Computed values

DFT-HSE06 run on Pt on Si's site with added H near the interface of HfO2/SiO2 on Si0.75Ge0.25(001) strained to Si, 3.1 Å into the Si0.75Ge0.25 from interface 1, the upper (001) face of Si0.75Ge0.25 against SiO2 (remark: one site in one model; one charge is only metastable; not checked against measurements) finished: thermodynamic charge transition level ε(+1/0) referenced to the Si0.75Ge0.25 valence band maximum = -0.02 eV, thermodynamic charge transition level ε(-1/-2) referenced to the Si0.75Ge0.25 valence band maximum = 1.18 eV
TASK run on B on Si's site with added H near the interface of SiO2 on Si0.75Ge0.25(001) strained to Si, 3.5 Å into the Si0.75Ge0.25 from interface 1 (remark: one site in one model; one charge is only metastable; the same calculation in HSE06 missed its lab check) finished: thermodynamic charge transition level ε(0/-1) referenced to the Si0.75Ge0.25 valence band maximum = 0.88 eV
DFT-r2SCAN run on N on Si's site near the interface of pseudomorphic Si0.75Ge0.25 on Si(001), 7.9 Å into the Si0.75Ge0.25 from interface 1, at a site bonded to 1 Ge + 3 Si (remark: one site in one model; the same calculation in HSE06 missed its lab check) finished: thermodynamic charge transition level ε(0/-1) referenced to the Si0.75Ge0.25 valence band maximum = 0.35 eV